Calculated properties

Sn3TlN (No. 221)
functional: GGA-PBE
remark: without LO-TO splitting
highest-frequency Γ mode without LO–TO splitting: 88 cm^-1